Simulation summary

HfZr2C2 (C2/c) by the Boltzmann equation for a metal (r2SCAN, scaled by Ziman's formula, with PBEsol's spin-orbit correction) → phonon-limited resistivity at 77 K by Ziman's formula in r2SCAN, with any correction for spin-orbit coupling 3.02 μΩ cm
AlHf3N (Cmcm) by the Boltzmann equation for a metal (r2SCAN, scaled by Ziman's formula, with PBEsol's spin-orbit correction) → phonon-limited resistivity at 77 K by Ziman's formula in r2SCAN, with any correction for spin-orbit coupling 4.78 μΩ cm
SbTe5 (P2/m) by the Boltzmann equation for a metal (r2SCAN, scaled by Ziman's formula, with PBEsol's spin-orbit correction) → phonon-limited resistivity at 77 K by Ziman's formula in r2SCAN, with any correction for spin-orbit coupling 18.15 μΩ cm
Hg6LuCa (P-6m2) by the Boltzmann equation for a metal (r2SCAN, scaled by Ziman's formula, with PBEsol's spin-orbit correction) → phonon-limited resistivity at 77 K by Ziman's formula in r2SCAN, with any correction for spin-orbit coupling 8.20 μΩ cm
Pt7ScCa2As3 (I-4m2) by the Boltzmann equation for a metal (r2SCAN, scaled by Ziman's formula, with PBEsol's spin-orbit correction) → phonon-limited resistivity at 77 K by Ziman's formula in r2SCAN, with any correction for spin-orbit coupling 11.48 μΩ cm
PtGe2 (Pnnm) by the Boltzmann equation for a metal (r2SCAN, scaled by Ziman's formula, with PBEsol's spin-orbit correction) → phonon-limited resistivity at 77 K by Ziman's formula in r2SCAN, with any correction for spin-orbit coupling 5.49 μΩ cm
TiHf2C3 (P-3m1) by the Boltzmann equation for a metal (r2SCAN, scaled by Ziman's formula, with PBEsol's spin-orbit correction) → phonon-limited resistivity at 77 K by Ziman's formula in r2SCAN, with any correction for spin-orbit coupling 0.94 μΩ cm
Sr2LuPt7P3 (I-4m2) by the Boltzmann equation for a metal (r2SCAN, scaled by Ziman's formula, with PBEsol's spin-orbit correction) → phonon-limited resistivity at 77 K by Ziman's formula in r2SCAN, with any correction for spin-orbit coupling 12.13 μΩ cm
TaW2 (I4/mmm), spin-orbit: if heavy by the Boltzmann equation for a metal (r2SCAN, scaled by Ziman's formula, with PBEsol's spin-orbit correction) → phonon-limited resistivity at 77 K by Ziman's formula in r2SCAN, with any correction for spin-orbit coupling 0.78 μΩ cm
W7Zr (P4/mmm), spin-orbit: if heavy by the Boltzmann equation for a metal (r2SCAN, scaled by Ziman's formula, with PBEsol's spin-orbit correction) → phonon-limited resistivity at 77 K by Ziman's formula in r2SCAN, with any correction for spin-orbit coupling 1.00 μΩ cm
ZnIr3 (P63/mmc), spin-orbit: if heavy by the Boltzmann equation for a metal (r2SCAN, scaled by Ziman's formula, with PBEsol's spin-orbit correction) → phonon-limited resistivity at 77 K by Ziman's formula in r2SCAN, with any correction for spin-orbit coupling 31.43 μΩ cm
LaThN2 (R-3m) by the Boltzmann equation for a metal (r2SCAN, scaled by Ziman's formula, with PBEsol's spin-orbit correction) → phonon-limited resistivity at 77 K by Ziman's formula in r2SCAN, with any correction for spin-orbit coupling 2.39 μΩ cm
PtTh3 (Cmcm) by the Boltzmann equation for a metal (r2SCAN, scaled by Ziman's formula, with PBEsol's spin-orbit correction) → phonon-limited resistivity at 77 K by Ziman's formula in r2SCAN, with any correction for spin-orbit coupling 12.61 μΩ cm
Sn2AgSe3 (Immm) by the Boltzmann equation for a metal (r2SCAN, scaled by Ziman's formula, with PBEsol's spin-orbit correction) → phonon-limited resistivity at 77 K by Ziman's formula in r2SCAN, with any correction for spin-orbit coupling 14.63 μΩ cm
Au2Mg3Sc (Pmc21) by the Boltzmann equation for a metal (r2SCAN, scaled by Ziman's formula, with PBEsol's spin-orbit correction) → phonon-limited resistivity at 77 K by Ziman's formula in r2SCAN, with any correction for spin-orbit coupling 7.26 μΩ cm
AuNiSb2 (P-3m1) by the Boltzmann equation for a metal (r2SCAN, scaled by Ziman's formula, with PBEsol's spin-orbit correction) → phonon-limited resistivity at 77 K by Ziman's formula in r2SCAN, with any correction for spin-orbit coupling 2.79 μΩ cm